Compound & Space group & Theory & Formation energy [eV/atom] \\
\hline
TlCsF$_{2}$ & P2$_{1}$/m & r²SCAN+rVV10 & -2.39 \\
Pt$_{2}$CsS$_{3}$ & R$\bar{3}$m & r²SCAN+rVV10 & -0.82 \\
Ti$_{3}$K$_{2}$Cs$_{2}$F$_{12}$ & C2/m & r²SCAN+U & -3.37 \\
MoVN$_{2}$ & P6$_{3}$/mmc & r2SCAN & -0.93 \\